Computed values

[PBEsol] Co2PdNi in Pmmm, (110) face, 8.3 Å thin film: surface energy γ = 2.04 J/m2
[r2SCAN] CsCl-type ruthenium monoaluminide, (110) face, 8.4 Å thin film (remark: doubtful: it includes the strain energy of another functional's geometry): surface energy γ = 2.40 J/m2
[PET-OMat-S (machine-learned potential)] MgZn2-type HfAl2, (10-10) face, 9.0 Å thin film: surface energy γ = 1.61 J/m2
[PET-OMat-S (machine-learned potential)] PtPdGe2 in Pmc21, (010) face, 18.4 Å thin film: surface energy γ = 1.35 J/m2
[MACE-MPA-0 (machine-learned potential)] Li2SbNbO6 in Amm2, (010) face, 6.6 Å thin film: surface energy γ = 0.14 J/m2
[CHGNet 0.3.0 (machine-learned potential)] GaNbO4 (gallium orthoniobate) in C2/m, (001) face, 12.6 Å thin film: surface energy γ = 0.38 J/m2
[LDA] TlVC2 in R3m, (11-20) surface, 3.5 Å film: surface energy γ = 1.60 J/m2
[LDA] Li3As (trilithium arsenide) in Fm-3m, (110) face, 19.5 Å thin film (remark: doubtful: it includes the strain energy of another functional's geometry): surface energy γ = 0.77 J/m2